Simulation summary

compound & space group & system & method & remark & ΔHf [eV/atom] \\
\hline
Co₃In₂Ni₃ & Fmmm & - & HSE & doubtful: it includes the strain energy of another functional's geometry & -0.02 \\
AsP₃ & Cm & 2D slab, layer number N = 1 & rVV10 & - & 0.16 \\
AgF₄Li₃Sr₄Te₄ & I4̄2m & - & r²SCAN & - & -2.48 \\
CdHgMg₂Te₆Zn₂ & C2 & - & r²SCAN & - & -0.65 \\
CoGaMo & I4mm & - & GGA-PBEsol & - & -0.17 \\
Co₈Ni₃ & C2/m & - & HSE & doubtful: it includes the strain energy of another functional's geometry & -0.13 \\
BiSb₃Te₆ & P2₁/m & - & PET-MAD-S 1.6 (machine-learned potential) & - & -0.16 \\
Fe₅Ga & C2/m & - & r²SCAN & - & -0.09 \\
SnGe3 & Pmm2 & - & r2SCAN+D3(BJ)-ATM & - & 0.06 \\
Sc5AsTe5 & C2/m & - & GGA-PBEsol & - & -1.28 \\
AcMgO₆Re & P312 & - & GGA-PBEsol & - & -2.47 \\
Al₆NbRh₃W₂ & Cmmm & - & GGA-PBEsol & - & -0.53 \\
Ag₃AuCa₄Pb₈ & I4̄2m & - & GGA-PBEsol & - & -0.33 \\
Ca2MnRe3O16 & Cm & - & r2SCAN+D3(BJ) & - & -2.04 \\
Au₆In₂Pd & C2/m & - & SevenNet-l3i5 (machine-learned potential) & - & -0.19 \\
HKSn & Ama2 & - & HSE & - & -0.19 \\
NTi₃Zn₃ & Fd3̄m & - & MS-B86bl & doubtful: it includes the strain energy of another functional's geometry & -0.72 \\
Cd₃Mg₂S₃Se₂ & Imm2 & - & AM05 & - & -0.88 \\
Bi₃Pu₄Sb & Pm3̄m & - & BEEF-vdW & - & -0.55 \\
Hf2SnS5Se & Cm & sheet, 1 layer & PET-OMat-S+D3(BJ) (machine-learned potential) & - & -1.15 \\
Br₆GeRbSb & P312 & - & SevenNet-0 (machine-learned potential) & - & -1.01 \\
BiMg₄O₁₂P₂Sb & Amm2 & - & r²SCAN & - & -2.56 \\
CsRbNiCl5 & Imm2 & - & GGA-PBEsol & - & -1.34 \\
BaIrNiCu & R3m & - & rMS-RPBEl & doubtful: it includes the strain energy of another functional's geometry & -0.03 \\
BaInP & Pnma & - & SevenNet-0 (machine-learned potential) & - & -0.79 \\
Ag₂BiPSr₂ & P3m1 & - & N12 & doubtful: it includes the strain energy of another functional's geometry & -0.47 \\
Cu₄Se₂SiTe₄Ti & Cm & - & r²SCAN & - & -0.26 \\
CaAg2GeF8 & Cmmm & - & MS-B86bl & doubtful: it includes the strain energy of another functional's geometry & -2.14 \\
BiCuO₂ & C2/m & - & GGA-PBEsol & - & -0.86 \\
NbTaW₄ & P1̄ & - & r2SCAN+rVV10 & - & -0.08 \\
CoGe₄Ir & P4/mmm & - & BLYP & doubtful: it includes the strain energy of another functional's geometry & 0.09 \\
RbLaTl2Br6 & R3 & - & SCAN+rVV10 & doubtful: it includes the strain energy of another functional's geometry & -1.79 \\